Computed values

r²SCAN+rVV10//rev-vdW-DF2 gives the reaction dmap* → CH3N(CH3)CH2CH(CH2)O* + H* on Al-terminated θ-CuAl2(001) (dmap: 1-dimethylamino-2-propoxide) (remark: not checked against measurements; the surface itself rearranges) a reaction energy (each species adsorbed separately) of 0.37 eV.
PBEsol + Landauer transport predicts that the (32-52) twin boundary in WC-type MoP (remark: the same calculation in r2SCAN missed its lab check on pure metals' clean boundaries) has a specific resistance of 2.88 fΩ m², a mean electron reflection probability of 65.2 % and a Landauer conductance per area of 0.2263 ×10¹⁵ S/m².
DFT-LDA predicts that monoclinic (P21/c) ZrO₂ with Al on 12.5% of cation sites and F on 6.25% of anion sites (fully relaxed Zr₂₈Al₄O₆₀F₄ supercell, one special quasi-random structure) (remark: not checked against measurements) has a mean optical permittivity of 4.94.
DFT-LDA gives baddeleyite-type (P21/c) Hf₀.₅Zr₀.₅O₂ with 12.5% Mo substitution and 6.25% charge-compensating vacancies, both as a share of cation sites (fully relaxed Zr₁₄Hf₁₂Mo₄O₆₄ supercell, one special quasi-random structure) (remark: not checked against measurements) an energy relative to the polar Pca21 phase of -72.0 meV per formula unit.
r2SCAN meta-GGA gives 4H-SiC (P63mc) doped with tin to 3.0×10²¹ cm⁻³ (6.25% of the silicon sites) (neutral dopant in a periodic supercell, hexagonal site with 4 C neighbors, undoped r2SCAN lattice parameters, 3m site symmetry, without SOC) (remark: not checked against measurements; another form is close in energy, and other methods may prefer it; other states lie between the host-like edges) a theoretical gap between the doped cell's filled and empty bands (at the sampled k-points) of 2.376 eV.
LDA on PBEsol geometries gives random substitution of titanium by phosphorus in Ti [P6₃/mmc] (c = 6.2/100 per lattice site) (remark: many defects may have changed form on relaxing; a cell changed shape, which a film might not allow) a density of states at the Fermi level of 1.1 states/(eV atom).
scalar-relativistic ωB97M-V gives the isolated neutral B–Pb diatomic system (vs. Ecm, classical scattering on the repulsive part of V(r), lowest state found) (remark: not checked against measurements) a momentum-transfer cross section (at 100 eV) of 2.88 Å², a momentum-transfer cross section (at 300 eV) of 1.66 Å², a momentum-transfer cross section (at 1000 eV) of 0.801 Å² and a momentum-transfer cross section (at 3000 eV) of 0.360 Å².
HSE06 on r²SCAN geometries predicts that β-Ga₂O₃:Hf (C2/m) with [Hf] = 3.2×10²¹ cm⁻³ (8.33% of the Ga sites) (uncharged dopants in a regular array, each next to 6 oxygen atoms, r2SCAN lattice as before doping, SOC ignored) (remark: this method missed its lab check) has a theoretical change in the band gap (undoped host with as many electrons in jellium) of -0.297 eV, a rise of the absorption edge (undoped host with as many electrons in jellium) of 1.768 eV, an optical effective mass (undoped host with as many electrons in jellium) of 0.539 m_e and a unscreened plasma energy (undoped host with as many electrons in jellium) of 2.85 eV.
rev-vdW-DF2 gives Ir(111) slab with an AlF adsorbate layer (1.03 nm² surface supercell) (remark: lies above a mixture of thinner and denser layers in rev-vdW-DF2) a work function (5.8 per nm²) of 5.42 eV, a mean Bader charge per adsorbate (5.8 per nm²) of 1.29 e, a work function (9.7 per nm²) of 5.12 eV and a mean Bader charge per adsorbate (9.7 per nm²) of 1.29 e.
scalar-relativistic r²SCAN gives the isolated neutral Ge–Ir diatomic system (spin-polarized (unrestricted), lowest state found) a net number of unpaired spins (1.4 Å apart) of 1, a net number of unpaired spins (1.5 Å apart) of 1, a net number of unpaired spins (1.6 Å apart) of 1, a net number of unpaired spins (1.8 Å apart) of 1 and a net number of unpaired spins (2 Å apart) of 1.
transition-state theory on r²SCAN+rVV10 predicts that the reaction [C2H5O]* + Mo(NtBu)2(NMe2)2 → NMe2* + [C2H5O]Mo(NtBu)2(NMe2) (Mo(NtBu)2(NMe2)2 = bis(tert-butylimido)bis(dimethylamido)molybdenum) at a full inhibitor layer of ethanol (bound by EtOH → C2H5O* + ½ H2; 6.7 per nm²), less one molecule per cell, on TiN (100), bare (1.78 nm² surface unit cell, gas-phase pressure of 10 Pa) (remark: not checked against measurements; from a constrained structure, not a true saddle; with estimated vibrations) has a log10 of the net rate per site in s⁻¹, ignoring competing reactions (150 °C) of -29.8, a log10 of the net rate per site in s⁻¹, ignoring competing reactions (250 °C) of -25.5 and a log10 of the net rate per site in s⁻¹, ignoring competing reactions (350 °C) of -22.6.
r2SCAN meta-GGA gives interstitial arsenic (Asᵢ) in ZB GaAs (charge -1, atom: Ga with 4 As at 2.34 to 2.49 Å, 2.3 Å from the defect) a Bader charge of Ga (ground state) of 0.62 e and a change in the Bader charge of Ga (from the perfect crystal) of -0.05 e.
r2SCAN meta-GGA gives a Ga atom (bonded to 4 O at 1.82 to 1.88 Å) (the higher in coupling of 2 such) in amorphous indium gallium zinc oxide with an atomic ratio of In:Ga:Zn = 2:2:1 (quenched structure 8, no defects) (remark: such values missed their lab check; a learned potential made the glass) a quadrupole coupling C_Q of ⁷¹Ga of 18.3 MHz and a field-gradient asymmetry η of 0.52.
rev-vdW-DF2//r²SCAN+rVV10 predicts that the reaction O-H* + Si3H8 → O-SiH2(SiH3)* + SiH4 on OH-terminated amorphous Al₂O₃ (7.2 OH nm⁻²) (1.11 nm² surface unit cell) (remark: r2SCAN+rVV10 missed its lab check on barriers; a higher saddle may lie on the way; one patch of a glass that a learned potential made; other bonds change too; the slab has a lower form) has a transition-state energy (relative to the separated reactants) of 0.35 eV.
r2SCAN meta-GGA predicts that an In atom (with a share of the trapped electrons; neighbours O at 2.14, 2.22 and 2.27 Å; nearest metal Zn at 2.80 Å; 3.99 Å from the defect) at interstitial H (charge -1; as a hydroxyl; nearest metals Ga at 2.3 Å, Zn at 2.6 Å, Ga at 2.7 Å, Ga at 3.0 Å and In at 3.6 Å) in a-InGaZnO₄ at a low density of 5.24 g/cm³ (remark: not checked against measurements; a learned potential made the glass; metals trap two of the electrons, and in HSE06 such forms are almost never as stable as charge +1; without the cell's charged background, about 0.2 eV higher per unit of positive charge; with the core hole its sign may differ) has an initial-state In 1s binding-energy shift (relative to its element's mean in the defect-free film) of 0.24 eV and an initial-state In 1s binding-energy shift (relative to the same atom without the defect) of -0.88 eV.
rev-vdW-DF2 gives the reaction CHOH* → COH* + H* on N-terminated ε-TaN(10-11) (remark: not checked against measurements) a reaction energy (each species adsorbed separately) of -0.45 eV.
DFT (PBEsol) gives interstitial hydrogen (Hᵢ) in wurtzite GaN (defect charge of +1) a distance from H to N (the nearest N) of 1.02 Å, a distance from H to Ga (the nearest Ga) of 1.90 Å and a distance from H to Ga (the 2nd to 4th nearest Ga) of 2.40 Å.
r2SCAN meta-GGA gives a regular Si-Si bond with added F near the interface of Si4O5N2 on Si(001) (located in Si, interface 1 at a distance of 1.0 Å) (remark: one site in one model; the defect moves or rebonds away from this site; not checked against measurements) a binding energy (positive if bound) relative to a free F atom (charge 0 before and after) of 4.18 eV and a binding energy (positive if bound) relative to a free F atom (Fermi level at the CBM of Si) of 4.18 eV.
RPBE gives the Σ = 3 asymmetrical [11̄0] tilt boundary (772̄)/(1 1 10) in b.c.c. niobium (remark: not checked against measurements) a work of separation of 3.45 J/m².
r²SCAN (VASP) gives C_In at the (111) intrinsic stacking fault in InP [F4̄3m] (q = +1, with respect to the same defect in the bulk on the polar fault's low-energy side) (remark: not checked against measurements; uncertain by about 0.005 eV from the potential step across the fault) a site energy (0.4 Å from the fault's middle towards the cation face, in hexagonal stacking) of 0.032 eV, a site energy (3.0 Å from the fault's middle towards the anion face, in hexagonal stacking) of 0.100 eV, a site energy (3.9 Å from the fault's middle towards the cation face, in cubic stacking) of -0.027 eV and a site energy (10.7 Å from the fault's middle towards the cation face, in cubic stacking) of 0.001 eV.
r²SCAN+rVV10 predicts that a C atom (bonded to 3 H and Al; one of 2 alike) of intact adsorbed AlMe2Cl on Ru(0001) with one hcp-bound O atom per four top-layer Ru atoms (2×2 periodicity) (surface coverage 0.99 nm⁻²) has a shortest bond length C-H of 1.09 Å, a longest bond length C-H of 1.10 Å, a bond length C-Al of 1.95 Å and a height above the adsorbate-free surface's top heavy atom of 2.6 Å.
binary-encounter-Bethe (BEB) theory on Hartree-Fock orbitals with an ωB97M-V threshold predicts that gaseous GaFCl (name: chlorofluorogallium) (remark: not checked against measurements) has an electron energy at the peak of the ionization cross section of 84 eV.
r²SCAN+rVV10 predicts that Ce-doped polar orthorhombic ZrO₂ (Pca2₁) with Ce on 12.5% of cation sites ((001) film, -2% biaxial strain, one Zr₂₈Ce₄O₆₄ SQS) (remark: not checked against measurements) has a theoretical band gap (counting any defect levels) of 2.39 eV.
r²SCAN+rVV10//rev-vdW-DF2 predicts that TaSi₂(101̄2)-Si surface carrying an atomic H adlayer (1.53 nm² surface supercell) (remark: not checked against measurements; the surface itself rearranges) has a mean formation energy per adsorbate (15.7 per nm², against H2(g)) of -0.23 eV, a mean formation energy per adsorbate (17.7 per nm², against H2(g)) of -0.19 eV and a mean formation energy per adsorbate (21.6 per nm², against H2(g)) of -0.12 eV.